{"formula": "β-silicon nitride", "sg": "P63/m, #176", "case": "silicon monovacancy paired with oxygen in an interstitial position, charge -3, spin 1/2, about Cs symmetry, nucleus: N with 2 Si at 1.61 to 1.62 Å, 3.65 Å from the atom with the most spin", "xc": "HSE06", "smallest-magnitude principal value of the ¹⁴N hyperfine tensor [MHz]": 4.81, "¹⁴N principal hyperfine coupling constant (middle by magnitude) [MHz]": 4.83, "A(¹⁴N) principal value (largest in magnitude) [MHz]": 7.51, "core polarisation term of the ¹⁴N isotropic HFCC [MHz]": -0.71}